Simulation summary

compound	space group	case	functional	remark	isotropic component of the ¹⁷⁷Hf hyperfine tensor [MHz]	¹⁷⁷Hf dipolar HFC A_dip (A∥ = A_iso + 2A_dip) [MHz]
polar orthorhombic HfO2	Pca21, No. 29	substitutional F impurity at the O site complexed with a substitutional La impurity at the Hf site, charge -1, spin 1/2, on the O site with 3 Hf at a mean 2.10 Å, about C1 symmetry, nucleus: Hf with 7 O at 2.05 to 2.25 Å, 3.14 Å from the atom with the most spin	PBEsol on HSE06 geometries	hardly checked against measurements for such a metal; this charge is never the stable one; the electron may be partly the host's own; the orbital term is left out, and may be large; the isotropic part lacks core polarization	6.61	8.41